Task: estimate the r²SCAN+rVV10 result for Li2CuTaSe4 in P-42m, #111.
Answer: calculated least direct gap 2.43 eV and calculated band gap with spin-orbit coupling 2.06 eV

Task: estimate the r²SCAN result for Li3BO3 in P21/c.
Answer: energy above hull 0.0 meV/atom, cohesive energy 5.20 eV/atom and density 2.20 g/cm³

Q: What does r²SCAN+rVV10 give for BaRh2Bi2 in P21/m, #11?
A: The bulk modulus is 86 GPa.

Q: What does r²SCAN give for Ru2PdGa3 in Cmmm, #65 (remark: metallic, and in good metals electrons carry most of the heat)?
A: The bulk over shear modulus is 2.19, the longitudinal sound speed is 5.62 km/s, the transverse sound speed is 2.99 km/s, the mean sound speed is 3.35 km/s, the Debye temperature is 416 K and the minimum lattice thermal conductivity is 1.1 W/(m K).

Task: estimate the HSE result for Tl5V3Cl12 in P-62m, #189.
Answer: sizes of the largest moments within atomic spheres (V) 2.28 μB

Task: estimate the r²SCAN result for Pb2CdTeO6 in C2/c, #15.
Answer: field gradient Vzz (Pb) -11.0 ×10²¹ V/m², field gradient's asymmetry (Pb) 0.31, field gradient Vzz (Cd) 4.04 ×10²¹ V/m², field gradient's asymmetry (Cd) 0.68, field gradient Vzz (Te) -3.85 ×10²¹ V/m² and field gradient's asymmetry (Te) 0.75

Task: estimate the r²SCAN+U+rVV10 result for TlPbCrCl6 in P312, #149.
Answer: calculated band gap 2.20 eV

Task: estimate the r²SCAN result for DyCo4B in P6/mmm, #191.
Answer: interband ε2 (3 eV) 14 and interband ε2 (5 eV) 6.7

Q: What does r²SCAN give for FeCuZn in I4mm?
A: The field gradient Vzz (Fe) is 6.06 ×10²¹ V/m², the field gradient's asymmetry (Fe) is 0.00, the field gradient Vzz (Cu) is 0.39 ×10²¹ V/m², the field gradient's asymmetry (Cu) is 0.00, the quadrupole coupling size (Cu) is 2.05 MHz and the highest NQR line (Cu) is 1.03 MHz.

Q: What does r²SCAN+rVV10 give for Hf2VSe6 in C2/m?
A: The net moment is 0.13 μB per atom.

Task: estimate the r²SCAN result for CaTi2WO8 in C2/m, #12.
Answer: electron mass (along b) 1.0 m_e, electron mass (at 15° from [101]) 2.1 m_e and electron mass (at 10° from [10−1]) 2.3 m_e

Q: What does r²SCAN give for Ti13Sn3 in Pm, #6?
A: The volume is 17.9 Å³ per atom.

Q: What does r²SCAN+rVV10 give for Hf2Sb3Te in Cm?
A: The reflectance (450 nm) is 47 %, the reflectance (550 nm) is 50 %, the reflectance (633 nm) is 45 % and the reflectance (650 nm) is 44 %.

Q: What does r²SCAN+rVV10 give for beta-dipotassium ditelluride?
A: The energy above hull is 17 meV/atom, the cohesive energy is 2.71 eV/atom, the density is 3.41 g/cm³ and the formation energy with spin-orbit coupling is -0.992 eV/atom.

Q: What does r²SCAN + SOC give for C6H5IO in P212121, #19?
A: The valence spin splitting is 17 meV, the valence spin splitting coefficient α is 0.15 eV Å, the conduction spin splitting is 21 meV and the conduction spin splitting coefficient α is 0.12 eV Å.

Task: estimate the r²SCAN+U result for CsK2CrO4 in I-42m, #121.
Answer: electrons per atom (filled shells, O 2p) 5.0 and band centre from the valence band top (filled shells, O 2p) -3.79 eV

Q: What does r²SCAN give for Au2Sb in Cmcm?
A: The electrons per atom (filled shells, Au 5d) is 9.7, the band centre from the Fermi level (filled shells, Au 5d) is -4.63 eV, the electrons per atom (filled shells, Sb 5s) is 1.9, the band centre from the Fermi level (filled shells, Sb 5s) is -9.35 eV, the electrons per atom (filled shells, Sb 5p) is 3.3 and the band centre from the Fermi level (filled shells, Sb 5p) is -3.91 eV.

Q: What does r²SCAN give for Sr2NiGa2 in C2/m?
A: The energy of formation is -0.37 eV per atom.

Task: estimate the r²SCAN result for SrCa2GeN in P4/mmm, #123.
Answer: interband ε2 (0.5 eV) 12, interband ε2 (0.75 eV) 15, interband ε2 (1 eV) 10, interband ε2 (1.25 eV) 4.5, interband ε2 (1.5 eV) 2.9 and interband ε2 (2 eV) 1.5

Task: estimate the r²SCAN result for ZrPt5Cu2 in I4/mmm, #139.
Answer: elastic constant (C11) 322 GPa, elastic constant (C12) 157 GPa, elastic constant (C13) 200 GPa, elastic constant (C33) 258 GPa, elastic constant (C44) 117 GPa and elastic constant (C66) 98.4 GPa

Task: estimate the r²SCAN result for Ba5B4TeO14 in P4/mnc, #128.
Answer: r2SCAN gap without the coupling 3.53 eV

Q: What does r²SCAN give for Sc2FePt3Si4 in P-4m2, #115?
A: The states at Fermi level with spin-orbit coupling is 0.47 per eV per atom and the cohesive energy with spin-orbit coupling is 5.57 eV/atom.

Task: estimate the r²SCAN+U shifted to the HSE06 gap result for Li4TiF7 in Imm2, #44.
Answer: refractive index at long wavelengths 1.38, electronic permittivity 1.90, refractive index at 589 nm 1.38, birefringence at long wavelengths 0.007, birefringence at 589 nm 0.008 and Abbe number 77

Q: What does r²SCAN+rVV10 give for C4H13GaN2 in P-1?
A: The calculated band gap is 4.39 eV.